Crystal & Functional & Remark & log10 of the forward rate constant in s⁻¹ at 200 °C & log10 of the forward rate constant in s⁻¹ at 300 °C & log10 of the forward rate constant in s⁻¹ at 400 °C & 300 °C reverse rate constant per site at unit coverages, log10(k/s⁻¹) \\
\hline
reaction Hf(HN(CH3)2)(N(CH3)2)3(NH2)* → Hf(N(CH3)2)3(NH2)* + HN(CH3)2* on Hf/N-terminated HfN(100) & harmonic transition-state theory on r2SCAN+rVV10//rev-vdW-DF2 & the same calculation in rev-vdW-DF2 missed its lab check on barriers & 5.1 & 6.5 & 7.5 & -1.6 \\